Computed values

Crystal; Case; Theory; Remark; Partial charge of the reacting O atom at the transition state from Bader analysis [e]; Partial charge of the reacting H atom at the transition state from Bader analysis [e]; Partial charge of the reacting N atom at the transition state from Bader analysis [e]
amorphous HfO2 with 6.7 OH/nm²; "reaction Hf(NMe2)4 → HfC8H24N4(H)* (in which the surface's O-H bond parts, with what it took from the surface in brackets; Hf(NMe2)4 = tetrakis(dimethylamido)hafnium) at a full inhibitor layer of p-toluidine (bound by toluidine + OH* → C7H8N* + H2O; 4.2 per nm²), 1.19 nm² cell"; r2SCAN+rVV10; one patch of a glass that a learned potential made; -1.27; 0.55; -1.18